Calculated properties

crystal & symmetry & functional & electric field gradient Vzz at S [×10²¹ V/m²] & asymmetry parameter of the electric field gradient at S & S NQCC (absolute value) [MHz] & highest-frequency S NQR line [MHz] \\
\hline
C₆H₁₂N₂O₅S & P-1, No. 2 & r2SCAN+rVV10 & 0.89 & 0.62 & 1.49 & 0.791 \\